First-principles data

crystal & symmetry & functional & result \\
\hline
Na3Tl4AgCl8 & #166 & r²SCAN+rVV10 & mean Bader atomic volume of sodium 9.2 Å3; mean Bader atomic volume of thallium 30.2 Å3; mean Bader atomic volume of silver 20.1 Å3; mean Bader atomic volume of chlorine 31.2 Å3 \\
Hf6PdSn2 & #189 & r²SCAN & mean Bader atomic volume of hafnium 18.2 Å3; mean Bader atomic volume of palladium 24.7 Å3; mean Bader atomic volume of tin 28.4 Å3 \\
Y5Sn4 & #193 & r²SCAN & mean Bader atomic volume of yttrium 18.3 Å3; mean Bader atomic volume of tin 39.4 Å3 \\
vlodavetsite (Ca2Al(SO4)2ClF2·4H2O) & - & r²SCAN & mean Bader atomic volume of calcium 12.1 Å3; mean Bader atomic volume of aluminum 3.1 Å3; mean Bader atomic volume of hydrogen 1.7 Å3; mean Bader atomic volume of sulfur 3.5 Å3; mean Bader atomic volume of chlorine 33.2 Å3; mean Bader atomic volume of oxygen 16.5 Å3 \\
Ba5PdAu4 & P4/mmm & r²SCAN & mean Bader atomic volume of barium 27.1 Å3; mean Bader atomic volume of palladium 32.8 Å3; mean Bader atomic volume of gold 35.6 Å3 \\
KMg3Pd(AsO4)3 & #15 & r²SCAN & mean Bader atomic volume of potassium 17.2 Å3; mean Bader atomic volume of magnesium 4.8 Å3; mean Bader atomic volume of palladium 18.0 Å3; mean Bader atomic volume of arsenic 7.4 Å3; mean Bader atomic volume of oxygen 14.4 Å3 \\
Sc2HfNi9 & P63/mmc & r²SCAN & mean Bader atomic volume of scandium 10.4 Å3; mean Bader atomic volume of hafnium 14.0 Å3; mean Bader atomic volume of nickel 13.2 Å3 \\
InAl2N3 & Cmc21 & r²SCAN & mean Bader atomic volume of indium 14.2 Å3; mean Bader atomic volume of aluminum 3.8 Å3; mean Bader atomic volume of nitrogen 16.4 Å3 \\
Fe2In2O7 & #227 & r²SCAN+U & mean Bader atomic volume of iron 6.9 Å3; mean Bader atomic volume of indium 11.6 Å3; mean Bader atomic volume of oxygen 11.7 Å3 \\
MgSO3 & #148 & r²SCAN & mean Bader atomic volume of magnesium 4.9 Å3; mean Bader atomic volume of sulfur 11.7 Å3; mean Bader atomic volume of oxygen 14.1 Å3 \\
BaAgAu2Ga2 & #164 & r²SCAN & mean Bader atomic volume of barium 28.2 Å3; mean Bader atomic volume of silver 17.8 Å3; mean Bader atomic volume of gold 26.9 Å3; mean Bader atomic volume of gallium 17.9 Å3 \\
Ti2NiAs & #11 & r²SCAN & mean Bader atomic volume of titanium 10.6 Å3; mean Bader atomic volume of nickel 17.1 Å3; mean Bader atomic volume of arsenic 21.0 Å3 \\
RbLaZnS3 & #63 & r²SCAN+rVV10 & mean Bader atomic volume of rubidium 28.3 Å3; mean Bader atomic volume of lanthanum 20.8 Å3; mean Bader atomic volume of zinc 13.6 Å3; mean Bader atomic volume of sulfur 34.2 Å3 \\
U2NpN6 & #12 & r²SCAN & mean Bader atomic volume of uranium 14.2 Å3; mean Bader atomic volume of neptunium 14.2 Å3; mean Bader atomic volume of nitrogen 11.2 Å3 \\
Mg3Ga4Al4 & Immm & r²SCAN & mean Bader atomic volume of magnesium 7.4 Å3; mean Bader atomic volume of gallium 32.6 Å3; mean Bader atomic volume of aluminum 12.8 Å3 \\
(NO)(IF5)(NO3) & #2 & r²SCAN+rVV10 & mean Bader atomic volume of nitrogen 7.4 Å3; mean Bader atomic volume of iodine 12.7 Å3; mean Bader atomic volume of oxygen 13.8 Å3; mean Bader atomic volume of fluorine 14.7 Å3 \\
MgPd3Au2 & #65 & r²SCAN & mean Bader atomic volume of magnesium 5.4 Å3; mean Bader atomic volume of palladium 18.0 Å3; mean Bader atomic volume of gold 18.2 Å3 \\
CaLa7Mn8O24 & #6 & r²SCAN+U & mean Bader atomic volume of calcium 12.1 Å3; mean Bader atomic volume of lanthanum 17.3 Å3; mean Bader atomic volume of manganese 7.3 Å3; mean Bader atomic volume of oxygen 11.9 Å3 \\
Ag2Cr2SiS6 & #12 & r²SCAN & mean Bader atomic volume of silver 25.7 Å3; mean Bader atomic volume of chromium 9.5 Å3; mean Bader atomic volume of silicon 5.4 Å3; mean Bader atomic volume of sulfur 23.9 Å3 \\
La8CoCu2 & #12 & r²SCAN & mean Bader atomic volume of lanthanum 32.9 Å3; mean Bader atomic volume of cobalt 24.7 Å3; mean Bader atomic volume of copper 27.8 Å3 \\
La4Mn3Sb8 & #121 & r²SCAN+rVV10 & mean Bader atomic volume of lanthanum 23.5 Å3; mean Bader atomic volume of manganese 16.0 Å3; mean Bader atomic volume of antimony 34.4 Å3 \\
Co3Ni & #221 & r²SCAN & mean Bader atomic volume of cobalt 10.6 Å3; mean Bader atomic volume of nickel 11.0 Å3 \\
CaCu2ZnAl & #44 & r²SCAN & mean Bader atomic volume of calcium 13.8 Å3; mean Bader atomic volume of copper 19.6 Å3; mean Bader atomic volume of zinc 21.5 Å3; mean Bader atomic volume of aluminum 12.7 Å3 \\
KLiInCl3 & P21/m & r²SCAN+rVV10 & mean Bader atomic volume of potassium 20.6 Å3; mean Bader atomic volume of lithium 3.6 Å3; mean Bader atomic volume of indium 33.6 Å3; mean Bader atomic volume of chlorine 34.1 Å3 \\
SrGa2Sn & Pnma & r²SCAN & mean Bader atomic volume of strontium 20.7 Å3; mean Bader atomic volume of gallium 25.0 Å3; mean Bader atomic volume of tin 30.7 Å3 \\
HgCd5Cl12 & #12 & r²SCAN+rVV10 & mean Bader atomic volume of mercury 19.5 Å3; mean Bader atomic volume of cadmium 15.8 Å3; mean Bader atomic volume of chlorine 28.8 Å3 \\
Zr3C2S & #194 & r²SCAN & mean Bader atomic volume of zirconium 12.3 Å3; mean Bader atomic volume of carbon 15.0 Å3; mean Bader atomic volume of sulfur 21.5 Å3 \\
CsTl2BrF2 & P21/m & r²SCAN+rVV10 & mean Bader atomic volume of cesium 36.6 Å3; mean Bader atomic volume of thallium 31.0 Å3; mean Bader atomic volume of bromine 42.5 Å3; mean Bader atomic volume of fluorine 16.2 Å3 \\
Sr3Pd4Al4 & #71 & r²SCAN & mean Bader atomic volume of strontium 18.0 Å3; mean Bader atomic volume of palladium 30.8 Å3; mean Bader atomic volume of aluminum 13.6 Å3 \\
Ni4Rh5 & #139 & r²SCAN & mean Bader atomic volume of nickel 10.6 Å3; mean Bader atomic volume of rhodium 14.2 Å3 \\
La2EuPt3Pb3 & Amm2 & r²SCAN & mean Bader atomic volume of lanthanum 21.8 Å3; mean Bader atomic volume of europium 19.9 Å3; mean Bader atomic volume of platinum 27.1 Å3; mean Bader atomic volume of lead 25.9 Å3 \\
ordered MnNiGe0.5Si0.5 & #26 & r²SCAN & mean Bader atomic volume of manganese 11.1 Å3; mean Bader atomic volume of nickel 12.4 Å3; mean Bader atomic volume of germanium 15.3 Å3; mean Bader atomic volume of silicon 13.1 Å3 \\